Simulation summary

Calculations on FeHf4N2 (space group #63) with DFT-r2SCAN yield a crystal density of 13.09 g cm⁻³, an E_hull (compound itself excluded from the hull) of 29 meV per atom, an E_coh per atom of 6.85 eV/atom and a total density of states (TDOS) at EF of 0.38 per eV per atom.
With r2SCAN+rVV10, we obtain for a Ga3CuZr2(010) slab (space group #8) a vacuum work function of 4.45 eV.
Calculations on a SnIrEr(30-32) slab (space group #189) with DFT-r2SCAN yield a vacuum work function of 3.98 eV.
Calculations on L21 InAu2Yb with r2SCAN+rVV10 yield a G of 23 GPa and a tensile modulus of 63 GPa.
With HSE06+MBD-FI (on r2SCAN+rVV10's structures), we obtain for SnCrSe3 (space group #148) (scheme: MBD-FI, parts: layers) an exfoliation energy E_exf from HSE06 with the MBD-FI dispersion correction of 19.5 meV/Å^2.
With r2SCAN+rVV10, we obtain for Cd2Rh (space group #123) a magnetization M of 0.00 μB per atom.
With RPBE, we obtain for LaVGe3 (space group P63/mmc) (compare: elements) a GGA-RPBE atomic volume of 20.11 A^3/atom, an energy of formation E_f at the RPBE level of -0.537 eV/atom and a maximum atomic moment m_max at the RPBE level of 0.76 μB.
With r2SCAN+rVV10, we obtain for a Cs2TeO4(013) slab (space group #62) a surface energy per unit area of 0.32 J/m².
Calculations on Cu16Cd7FeSn8Te16S16 (space group Fmm2) with r2SCAN+rVV10 yield a magnetization M of 0.00 μB per atom.
Calculations on CuBa2O3 (space group #71) with DFT-r2SCAN yield a highest magnetic moment on any atom of 0.41 μB, a net magnetization of 0.00 T and a FM stabilisation energy against the most favourable competing order of -50 meV per magnetic atom.
Calculations on the (110) surface of Sr3Sn4Sb (space group I4/mcm) with r2SCAN+rVV10 yield a surface energy per unit area of 0.65 J/m².
Calculations on interstitial Co in CdSnSb2 (space group I-42d) with the study of a defect (r2SCAN+rVV10, against HSE06's band edges) yield a defect formation energy at mid-gap under the most favorable growth conditions of 2.15 eV and a midgap interstitial formation energy E_form relative to the elemental phase of 1.69 eV.
With DFT-r2SCAN, we obtain for CuYSi2 (space group #63) a crystal density of 5.15 g cm⁻³, an E_hull (compound itself excluded from the hull) of 38 meV per atom, an E_coh per atom of 4.96 eV/atom and a total density of states (TDOS) at EF of 0.20 per eV per atom.
Calculations on a Mn4Zr3Ge4(121) slab (space group #71) with RPBE yield a RPBE ΔE_ads(*N) of -1.40 eV.
With r2SCAN+rVV10, we obtain for Zn2Pd2Sr (space group #139) a V/N of 19.4 A^3/atom.
Calculations on HgErRbTe3 (space group #63) with HSE06+D3 (remark: 4f levels left out) yield a calculated band-gap energy of 1.60 eV.